{"compound": "TaNiPd2", "space_group": "I4/mmm", "method": "r2SCAN", "K_0 [GPa]": 235}
{"compound": "GaMoGe", "space_group": "P6122", "method": "r2SCAN", "K_0 [GPa]": 174}